compound; symmetry; method; −ε′/ε″ (250 nm); reflectance (250 nm) [%]; visible light transmittance of a film 10 nm thick [%]
LiGaGe; P63mc; DFT (r2SCAN); 1.08; 68; 13